We ran r²SCAN on orthorhombic Ba₂B₂O₅ in Immm and found that its mean Bader basin volume (Ba) is 27.1 Å³, its mean Bader basin volume (B) is 1.8 Å³ and its mean Bader basin volume (O) is 19.2 Å³.

We ran r²SCAN on tetragonal IrFe₃La₄Si₄ in P4̄m2 and found that its net magnetic moment is 0.00 μB per atom.

We ran r²SCAN on monoclinic SnBeAsP in Cc and found that its electron mass (at 3° from a) is 0.25 m_e, its electron mass (along b) is 0.25 m_e and its electron mass (at 3° from the normal to the ab plane) is 1.6 m_e.

We ran r²SCAN on TlEuMnS3 in P21/m and found that its states at the Fermi level per eV per atom of its element (Tl 6s) is 0.009, its states at the Fermi level per eV per atom of its element (Tl 6p) is 0.026, its states at the Fermi level per eV per atom of its element (Eu 5d) is 0.042, its states at the Fermi level per eV per atom of its element (Eu 4f) is 2.51, its states at the Fermi level per eV per atom of its element (Mn 3d) is 0.16 and its states at the Fermi level per eV per atom of its element (S 3p) is 0.14.

When monoclinic BaAs₂S₄ in P2₁/c is calculated with r2SCAN + SOC, the valence spin splitting is 0.00 meV, the valence spin splitting coefficient α is 0.00 eV Å, the conduction spin splitting is 0.00 meV and the conduction spin splitting coefficient α is 0.00 eV Å.

We ran HSE06 on monoclinic Al₂EuCl₈ in P2/c and found that its theoretical band gap is 4.00 eV.

We ran r2SCAN+rVV10 on C9H11ClN4 in P-1 and found that its elastic constant (C44) is 3.8 GPa, its elastic constant (C55) is 2.9 GPa, its elastic constant (C66) is 3.8 GPa, its elastic constant (C14) is -0.5 GPa, its elastic constant (C15) is 0.6 GPa and its elastic constant (C16) is 1.2 GPa.

When Ta5Mo4Pd in P4/mmm is calculated with r²SCAN, the resistivity times mean free path along worst axis is 18.5 ×10⁻¹⁶ Ω m².

When monoclinic CeAsO₄Br in C2/m is calculated with HSE06, the theoretical band gap is 1.50 eV.

We ran r²SCAN on YAg2Al3 in P6/mmm and found that its shear modulus is 62.1 GPa, its Young's modulus is 154 GPa, its Poisson ratio is 0.24, its density is 5.72 g/cm³, its hydrostatic bulk modulus is 98.4 GPa and its universal anisotropy index is 0.01.

When tetragonal ZnMnSrP in P4/nmm is calculated with r2SCAN+rVV10, the bulk modulus is 47 GPa.

When NdMn2O5 in Pbam is calculated with r2SCAN+U, the Curie Weiss temperature without 4f moments is 28 K.

When BaLa5In4 in P4/mmm is calculated with r²SCAN, the wavelength (dip in reflectance) is 600 nm and the reflectance (dip in reflectance) is 55 %.

We ran r2SCAN+rVV10 shifted to the HSE06 gap on rhombohedral UAc₃Na₃S₈ in R3̄m and found that its refractive index at 589 nm (across c) is 2.18 and its refractive index at 589 nm (along c) is 2.01.

When trigonal PaPb₂K₃O₆ in P3̄m1 is calculated with r²SCAN, the electron density of states mass is 4.4 m_e, the effective density of conduction states at 300 K is 2.3e+20 per cm³, the distance to the next conduction band is 0.41 eV, the hole mass is 1.9 m_e, the hole density of states mass is 6.5 m_e and the effective density of valence states at 300 K is 4.1e+20 per cm³.

We ran r2SCAN+rVV10 on C8H8K2O8Zn in C2/c and found that its elastic constant (C44) is 2.0 GPa, its elastic constant (C55) is 15.4 GPa, its elastic constant (C66) is 7.4 GPa, its elastic constant (C15) is -7.3 GPa, its elastic constant (C25) is -7.8 GPa and its elastic constant (C35) is 4.4 GPa.